{"formula": "monoclinic HfO2", "case": "calcium-for-hafnium substitution (CaHf), charge -1, spin 1/2, about C1 symmetry, nucleus: Hf with 7 O at 2.04 to 2.22 Å, 2.2 Å from the atom with the most spin", "xc": "r2SCAN on HSE06 geometries", "remark": "this charge is never the stable one; the isotropic part lacks core polarization", "¹⁷⁷Hf Fermi contact hyperfine interaction [MHz]": -15.6, "axial part (A∥ − A_iso)/2 of the ¹⁷⁷Hf hyperfine tensor [MHz]": -0.63}